YSc2In3 (space group P4/mmm) / PBEsol / ρ_0λ within the basal plane 24.43 10⁻¹⁶ Ω m² / c-axis resistivity scaling figure of merit (ρ_0λ) 32.10 10⁻¹⁶ Ω m² / Poisson's ratio (Voigt–Reuss–Hill average) 0.345
LiNbPtCd (space group F-43m) / WC / conduction-band effective mass 0.24 m_e
MoSi2-type Cr2Al, (110) in-plane biaxial strain of +0.8% / HISS / calculated VBM–CBM gap 0.00 eV
cubic manganese hexafluorozirconate, (001) in-plane biaxial strain of -0.5% / PBE0 / largest local spin magnetic moment μ_spin 4.473 μ_B / ΔE vs. the undeformed cell 0.520 meV atom⁻¹ / average of the two in-plane principal stresses (tension taken as positive) -0.959 GPa
TiRu2NiAl2 (space group Cmmm) / PBEsol (remark: without LO-TO splitting) / highest-frequency Γ mode without LO–TO splitting 358 cm-1
PtPdAgIn (space group Pmmm) / HSE06 / calculated VBM–CBM gap 0.00 eV
BaPbSe3 (space group C2/m) / PBEsol / ΔE_f -0.88 eV atom⁻¹
Ca2PtO4 (space group Cmmm) / r2SCAN (remark: without LO-TO splitting) / highest-frequency Γ mode without LO–TO splitting 542 cm-1
MoAu3 (space group Pmmn) / r2SCAN (remark: doubtful) / lowest q = 0 optical phonon frequency ν_opt (minus sign if imaginary) 35.39 cm-1
ZrNiSi4 (space group R-3m) / LDA / volume per atom 15.1 Å³ per atom
Cd7S3Te4 (space group Imm2) / BLYP / calculated VBM–CBM gap 0.26 eV
YRhC2 (space group Amm2), uniaxially strained by +1% along [010] / r2SCAN (remark: without LO-TO splitting) / highest-frequency Γ mode without LO–TO splitting 1420 cm-1
InScCu2O2Te2 (space group P4mm), at 15 GPa / HSE06 / calculated VBM–CBM gap 0.00 eV
KNa4CuO2Se (space group P4/mmm) / N12 / volume per atom 20.7 Å³ per atom
Li2O (lithium oxide) (space group Pnma), (001) in-plane biaxial strain of +1.2% / r2SCAN+D3(BJ)-ATM / ε(0) 14.0; vs lab value: unstrained Li2O (Fm-3m): static permittivity = 8.1 (single crystal, 298 K)
ordered ZrI0.5Cl0.5Br2 (space group Pm) / vdW-DF-cx / volume per atom 29.8 Å³ per atom